Simulation summary

O vacancy with added S near the amorphous La2O3/amorphous SiO2 interface (within non-crystalline La2O3, 1.8 Å from interface no. 1) was studied in HSE06 (remark: one site in one model; the defect moves or rebonds away from this site; its depth differs with its charge; this method missed its lab check), where its a_iso (33S, atom with the most spin, q = +1) equals 54.7 MHz.